According to r²SCAN+rVV10, monoclinic VH4 in C2/c, monoclinic (using the SnH4 cell parameters) has a theoretical electronic band gap of 0.0 eV. At the PBE0@PBE level, tetragonal trizinc diphosphide (ε = +2.4% along [001], all other strain components zero) shows a theoretical electronic band gap of 1.8 eV. As measured, unstrained Zn3P2 (P42/nmc) has a band gap of 1.5 eV. According to HSE, trigonal Ga6N2P3As in P3m1, trigonal ([1-100]–[0001] shear strain: +1.5%) has a theoretical electronic band gap of 0.0 eV. At the PBEsol+DMFT level, Zr2TiPt4Si4 in Immm shows a theoretical electronic band gap of 0.0 eV. At the optB86b-vdW level, cubic LiNbFeSn in F-43m, cubic (under biaxial strain of +1% in the (001) plane, other dimensions fixed) shows a theoretical electronic band gap of 0.6 eV. According to HSE, Y4Au3Zn in P4/mmm (-1% biaxial strain in the (001) plane) has a theoretical electronic band gap of 0.0 eV. At the r²SCAN-L level, FeB-type hafnium monosilicide shows a theoretical electronic band gap of 0.0 eV. At the HLE17 level, AgSnGaF6 in P3 (+0.75% biaxial strain in the (0001) plane) shows a theoretical electronic band gap of 4.9 eV. At the HSE level, monoclinic TiSb3P in Pm, monoclinic shows a theoretical electronic band gap of 0.0 eV. At the SCAN level, V6C3N in R3 shows a theoretical electronic band gap of 0.0 eV. According to HSE, tetragonal Ba2CdF6 in I4/mmm, tetragonal has a theoretical electronic band gap of 6.1 eV. At the HSE level, trigonal Cd3Be5S4Se4 in P3m1, trigonal shows a theoretical electronic band gap of 1.7 eV.